First-principles data

atomic hydrogen adsorbed on molybdenum (110) with hydrogen preadsorbed at 10.7 atoms/nm², 1.12 nm² cell | rev-vdW-DF2 | d<sub>min</sub>(H–Mo), adsorbate H to surface Mo 1.90 angstrom
H<sub>2</sub> adsorbed on the Si-terminated Mo<sub>3</sub>Si(110) surface | rev-vdW-DF2 | d<sub>min</sub>(H–Mo), adsorbate H to surface Mo 1.91 angstrom | hydrogen–hydrogen bond length in the adsorbate 0.84 angstrom
adsorbed H atom on Si-terminated tetragonal MoSi<sub>2</sub>(112) in the presence of preadsorbed F (16.9 atoms nm⁻²), 1.24 nm² cell | rev-vdW-DF2 (remark: the surface itself rearranges; may include a further rebuilding of the surface) | d<sub>min</sub>(H–Mo), adsorbate H to surface Mo 1.75 angstrom | d<sub>min</sub>(H–Si), adsorbate H to surface Si 1.78 angstrom